compound; space group; system; theory; remark; result
LaIBr; P-3m1; P-3m1 order with 25% unlike pairs; PBE+D3(BJ); doubtful; average DOS within approximately ±0.4 eV of the Fermi level 0.876 states/eV per atom
Sb3B5As8; Pm; -; r²SCAN; doubtful: the average over energy may be far from the value at the Fermi level itself, and can even change the other way; average DOS within approximately ±0.4 eV of the Fermi level 0.172 states/eV per atom
InAs; Cmcm; -; LDA; -; average DOS within approximately ±0.4 eV of the Fermi level 0.389 states/eV per atom
TiTaO4; Pmn2_1; -; PBEsol; -; "average DOS within approximately ±0.4 eV of the Fermi level 0.479 states/eV per atom; spin polarization near the Fermi level 31.97 %; maximum local spin moment 0.289 μ_B"
HfZr2TiSi4; Pm; -1% uniaxial strain along [001]; PBE; -; "average DOS within approximately ±0.4 eV of the Fermi level 0.351 states/eV per atom; total energy per atom referenced to zero strain 1.424 meV atom⁻¹; stress along the uniaxial loading direction (positive for tension) -2.706 GPa"
Nb4RuAlC2; P-3m1; -; r²SCAN; -; average DOS within approximately ±0.4 eV of the Fermi level 0.475 states/eV per atom
ZnMn2Se4; Fd-3m; +1% uniaxial strain along [001]; PBE; -; "average DOS within approximately ±0.4 eV of the Fermi level 0.521 states/eV per atom; spin polarization near the Fermi level 28.77 %; maximum local spin moment 3.623 μ_B"
γ''-FeN; -; -; r²SCAN; doubtful; average DOS within approximately ±0.4 eV of the Fermi level 0.568 states/eV per atom
HfNb2N3; C2/m; -; PBEsol; -; average DOS within approximately ±0.4 eV of the Fermi level 0.363 states/eV per atom
TaNbN2; P-62m; -; LDA (VWN); -; average DOS within approximately ±0.4 eV of the Fermi level 0.096 states/eV per atom
C14 TiMn2; -; -; r²SCAN; -; average DOS within approximately ±0.4 eV of the Fermi level 1.206 states/eV per atom
TaSn3Se8; P2/m; +0.5% biaxial strain in the (010) plane; r²SCAN+D3(BJ); -; "average DOS within approximately ±0.4 eV of the Fermi level 0.175 states/eV per atom; total energy per atom referenced to zero strain 0.270 meV atom⁻¹; mean in-plane stress (negative in compression) 0.389 GPa"
Cs2PbTe3; Cmcm; -; PBEsol; -; average DOS within approximately ±0.4 eV of the Fermi level 0.297 states/eV per atom
Bi; C2/m; -; PBE+SOC; -; average DOS within approximately ±0.4 eV of the Fermi level 0.599 states/eV per atom
TaZrTi2O8; Cmm2; -; PBEsol; doubtful; "average DOS within approximately ±0.4 eV of the Fermi level 0.342 states/eV per atom; spin polarization near the Fermi level 56.29 %"
Li13Sn5; P-3m1; -; LDA; -; average DOS within approximately ±0.4 eV of the Fermi level 0.182 states/eV per atom